Computed values

We ran r2SCAN meta-GGA on trigonal Y<sub>3</sub>Rh<sub>9</sub>B<sub>2</sub>As (space group P-3m1) and found that its electrons per atom (filled shells, Y 4d) is 1.8, its band centre from the Fermi level (filled shells, Y 4d) is -2.58 eV, its electrons per atom (filled shells, Rh 4d) is 8.3, its band centre from the Fermi level (filled shells, Rh 4d) is -2.46 eV, its electrons per atom (filled shells, B 2p) is 2.4 and its band centre from the Fermi level (filled shells, B 2p) is -4.55 eV.
We ran r2SCAN meta-GGA on monoclinic Pd<sub>3</sub>GaSb (space group P2<sub>1</sub>/m) and found that its electrons per atom (filled shells, Sb 5s) is 1.6, its band centre from the Fermi level (filled shells, Sb 5s) is -9.91 eV, its electrons per atom (filled shells, Sb 5p) is 3.2 and its band centre from the Fermi level (filled shells, Sb 5p) is -3.91 eV.